First-principles data

Sc2GaAl5 (space group Pmmm) by r2SCAN → electrical resistivity due to phonon scattering at 300 K in the direction of highest conductivity (r²SCAN plus any spin-orbit coupling correction) 7.19 μΩ-cm
Zr3B3N (space group Cmcm), spin-orbit: if heavy by r2SCAN → electrical resistivity due to phonon scattering at 300 K in the direction of highest conductivity (r²SCAN plus any spin-orbit coupling correction) 36.66 μΩ-cm, ratio of worst-direction to best-direction resistivity in r2SCAN, after any SOC correction 1.64, electrical resistivity due to phonon scattering at 77 K in the Ziman approximation, using r2SCAN with any correction for spin-orbit interaction 4.08 μΩ-cm, (1/ρ)(dρ/dT) of the phonon-limited resistivity at 300 K in r2SCAN with any SOC correction 0.442 % per K, τ_Drude (300 K, r2SCAN, SOC-corrected where applicable) 9.8 fs, Drude plasma frequency from r2SCAN, SOC-corrected where applicable 3.34 eV
Pd5CuZn3 (space group I4mm), spin-orbit: if heavy by r2SCAN → electrical resistivity due to phonon scattering at 300 K in the direction of highest conductivity (r²SCAN plus any spin-orbit coupling correction) 3.58 μΩ-cm, ratio of worst-direction to best-direction resistivity in r2SCAN, after any SOC correction 1.14, electrical resistivity due to phonon scattering at 77 K in the Ziman approximation, using r2SCAN with any correction for spin-orbit interaction 0.66 μΩ-cm, (1/ρ)(dρ/dT) of the phonon-limited resistivity at 300 K in r2SCAN with any SOC correction 0.354 % per K, τ_Drude(300 K) 36.3 fs, plasma energy ħω_p (r2SCAN) 6.01 eV
Co3Al3Si4 (space group Im-3m) by r2SCAN → electrical resistivity due to phonon scattering at 300 K in the direction of highest conductivity (r²SCAN plus any spin-orbit coupling correction) 30.43 μΩ-cm
Y4ZrRuRhN (space group C2), spin-orbit: if heavy by r2SCAN → electrical resistivity due to phonon scattering at 300 K in the direction of highest conductivity (r²SCAN plus any spin-orbit coupling correction) 142.83 μΩ-cm, ratio of worst-direction to best-direction resistivity in r2SCAN, after any SOC correction 2.11, electrical resistivity due to phonon scattering at 77 K in the Ziman approximation, using r2SCAN with any correction for spin-orbit interaction 31.83 μΩ-cm, (1/ρ)(dρ/dT) of the phonon-limited resistivity at 300 K in r2SCAN with any SOC correction 0.357 % per K, τ_Drude (300 K, r2SCAN, SOC-corrected where applicable) 8.2 fs, Drude plasma frequency from r2SCAN, SOC-corrected where applicable 1.82 eV
Sc6C2O2N (space group C2/m), spin-orbit: if heavy by r2SCAN → electrical resistivity due to phonon scattering at 300 K in the direction of highest conductivity (r²SCAN plus any spin-orbit coupling correction) 20.96 μΩ-cm, ratio of worst-direction to best-direction resistivity in r2SCAN, after any SOC correction 1.28, electrical resistivity due to phonon scattering at 77 K in the Ziman approximation, using r2SCAN with any correction for spin-orbit interaction 0.92 μΩ-cm, (1/ρ)(dρ/dT) of the phonon-limited resistivity at 300 K in r2SCAN with any SOC correction 0.493 % per K, τ_Drude (300 K, r2SCAN, SOC-corrected where applicable) 25.3 fs, plasma energy ħω_p (r2SCAN) 2.86 eV
K3Tc4O12 (space group Im-3m), spin-orbit: if heavy by r2SCAN → electrical resistivity due to phonon scattering at 300 K in the direction of highest conductivity (r²SCAN plus any spin-orbit coupling correction) 7.16 μΩ-cm, ratio of worst-direction to best-direction resistivity in r2SCAN, after any SOC correction 1.00, electrical resistivity due to phonon scattering at 77 K in the Ziman approximation, using r2SCAN with any correction for spin-orbit interaction 0.29 μΩ-cm, (1/ρ)(dρ/dT) of the phonon-limited resistivity at 300 K in r2SCAN with any SOC correction 0.537 % per K, τ_Drude (300 K, r2SCAN, SOC-corrected where applicable) 23.2 fs, Drude plasma frequency from r2SCAN, SOC-corrected where applicable 5.42 eV
Sc2SiBSe (space group R3m), spin-orbit: if heavy by r2SCAN → electrical resistivity due to phonon scattering at 300 K in the direction of highest conductivity (r²SCAN plus any spin-orbit coupling correction) 11.45 μΩ-cm, ratio of worst-direction to best-direction resistivity in r2SCAN, after any SOC correction 5.19, electrical resistivity due to phonon scattering at 77 K in the Ziman approximation, using r2SCAN with any correction for spin-orbit interaction 1.30 μΩ-cm, (1/ρ)(dρ/dT) of the phonon-limited resistivity at 300 K in r2SCAN with any SOC correction 0.427 % per K, τ_Drude (300 K, r2SCAN, SOC-corrected where applicable) 17.2 fs, Drude plasma frequency from r2SCAN, SOC-corrected where applicable 4.26 eV